formula & space group & theory & result \\
\hline
Ac2SF4 & R-3m & DFT-r2SCAN & mean net atomic charge of Ac from Bader analysis 2.39 e; mean net atomic charge of S from Bader analysis -1.42 e; mean net atomic charge of F from Bader analysis -0.84 e \\
Cr5Ge3 & I4/mcm & DFT-r2SCAN & Cr 3d partial density of states at the Fermi level per eV per Cr atom 0.71; Ge 4s partial density of states at the Fermi level per eV per Ge atom 0.074; Ge 4p partial density of states at the Fermi level per eV per Ge atom 0.32 \\